Simulation summary

compound  case  method  remark  s-orbital spin population in the atom's PAW sphere [electrons]  p-orbital spin population in the atom's PAW sphere [electrons]
amorphous InGaZnO4 of low density (5.24 g/cm³)  O atom (neighbours Ga at 1.85 Å (which has 3 O), Ga at 1.91 Å (4 O), In at 2.40 Å (5 O); 2.74 Å from the defect) at an O vacancy holding one H (charge 0; as H on metal; the missing O was bonded to 2 Ga and 1 Zn; nearest metals Ga at 1.7 Å, Ga at 1.8 Å, Zn at 3.1 Å, Zn at 3.4 Å and In at 3.8 Å)  HSE06 on r2SCAN geometries  a learned potential made the glass; this form is never the stable one in HSE06  0.006  0.065